Calculated properties

| Crystal | Case | Method | Remark | Base-10 logarithm of the uptake rate on Ru(0001) relative to AlN at 150 °C | Base-10 logarithm of the uptake rate on Ru(0001) relative to AlN at 250 °C | Base-10 logarithm of the uptake rate on Ru(0001) relative to AlN at 350 °C |
|---|---|---|---|---|---|---|
| bare Ru(0001) versus AlN(0001), with NH2 on three in four of the top Al atoms and NH3 on the rest | initial uptake of tricarbonyl(trimethylenemethane)ruthenium after the inhibitor bis(dimethylamino)dimethylsilane (100 Pa; a full layer wherever it stays), precursor at 10 Pa | transition-state theory on optB88-vdW//r²SCAN+rVV10 (no better than guessing on published processes) | r2SCAN+rVV10 missed its lab check on sticking probabilities; first steps on ideal surfaces, not a film's selectivity; this approach missed its lab check on selectivity; uptake on AlN may be too low; uptake on Ru(0001) may be too high | 5.0 | 3.7 | 2.9 |